Simulation summary

Crystal & Space group & Theory & Mean Bader basin volume V$_{Bader}$ of Tl [Å³] & Mean Bader basin volume V$_{Bader}$ of Y [Å³] & Mean Bader basin volume V$_{Bader}$ of Np [Å³] & Mean Bader basin volume V$_{Bader}$ of O [Å³] \\
\hline
Tl$_{2}$YNpO$_{6}$ & Fm-3m & r2SCAN meta-GGA & 24.9 & 12.5 & 12.9 & 13.9 \\